Computed values

| compound | symmetry | system | theory | remark | result |
|---|---|---|---|---|---|
| TaV3Nb2Ru2 | Fmmm | - | HSE | - | mean density of states in a window of roughly ±0.4 eV centred on E<sub>F</sub> 0.449 states/eV per atom; Γ-point frequency of the computational cell's topmost phonon branch 300.7 cm⁻¹; E<sub>mix</sub> (ref. Ta<sub>2</sub>NbRu and V<sub>2</sub>NbRu, both P4/mmm) 39.44 meV atom⁻¹ |
| ZrMoSe<sub>4</sub> | Pmmn | cell parameters taken from ZrMoS<sub>4</sub> | vdW-DF2 | - | mean density of states in a window of roughly ±0.4 eV centred on E<sub>F</sub> 0.583 states/eV per atom |
| Sr<sub>6</sub>Ag<sub>3</sub>Al<sub>2</sub>Sn | C2 | - | HSE | doubtful: it relaxed to a cell whose proportions differ from the given one's by over 8% | mean density of states in a window of roughly ±0.4 eV centred on E<sub>F</sub> 0.556 states/eV per atom; polycrystalline shear modulus in the Voigt-Reuss-Hill approximation 12.55 GPa; polycrystalline Young's modulus (Hill) 32.48 GPa; Γ-point frequency of the computational cell's topmost phonon branch 215.8 cm⁻¹; ν<sub>VRH</sub> 0.294; polycrystalline longitudinal elastic wave velocity v<sub>l</sub> 3.197 km s⁻¹ |
| Ti<sub>3</sub>Mo<sub>3</sub>Ge<sub>2</sub>Si | P-62m | - | LDA | - | mean density of states in a window of roughly ±0.4 eV centred on E<sub>F</sub> 0.777 states/eV per atom |
| BeCu<sub>2</sub>GeTe<sub>4</sub> | I-42m | - | GGA-PBEsol | - | mean density of states in a window of roughly ±0.4 eV centred on E<sub>F</sub> 0.243 states/eV per atom |
| Sr<sub>2</sub>La<sub>4</sub>Pd<sub>3</sub>Pt<sub>3</sub> | I4/mmm | - | r2SCAN+SOC | - | mean density of states in a window of roughly ±0.4 eV centred on E<sub>F</sub> 0.536 states/eV per atom |
| Hg4SiGe3Te4 | P3m1 | -1.5% biaxial strain in the (0001) plane | r2SCAN+SOC | - | mean density of states in a window of roughly ±0.4 eV centred on E<sub>F</sub> 0.261 states/eV per atom; mean biaxial stress (tension positive) -0.464 GPa |
| YSc<sub>2</sub>C<sub>2</sub> | P-3m1 | - | HISS | - | mean density of states in a window of roughly ±0.4 eV centred on E<sub>F</sub> 0.253 states/eV per atom; E<sub>mix</sub> (ref. Y<sub>3</sub>C<sub>2</sub> and Sc<sub>3</sub>C<sub>2</sub>, both P-3m1) 39.93 meV atom⁻¹ |
| BaSr<sub>3</sub>Hg<sub>4</sub>In<sub>4</sub> | Pm | - | BLYP | - | mean density of states in a window of roughly ±0.4 eV centred on E<sub>F</sub> 0.511 states/eV per atom |
| monoclinic Pt<sub>3</sub>Si | - | - | GGA-PBEsol | - | mean density of states in a window of roughly ±0.4 eV centred on E<sub>F</sub> 0.328 states/eV per atom |
| Mg<sub>2</sub>Au<sub>2</sub>Al | C2/m | - | GGA-PBEsol | - | mean density of states in a window of roughly ±0.4 eV centred on E<sub>F</sub> 0.295 states/eV per atom |
| Nb<sub>6</sub>Mo<sub>4</sub>CoRu | I4/mmm | - | HISS | - | mean density of states in a window of roughly ±0.4 eV centred on E<sub>F</sub> 0.532 states/eV per atom; near-E<sub>F</sub> spin polarization 21.82 %; maximum spin magnetic moment on a single atom 1.848 μB; E<sub>mix</sub> (ref. Nb<sub>3</sub>Mo<sub>2</sub>Co and Nb<sub>3</sub>Mo<sub>2</sub>Ru, both P4/mmm) -112.4 meV atom⁻¹ |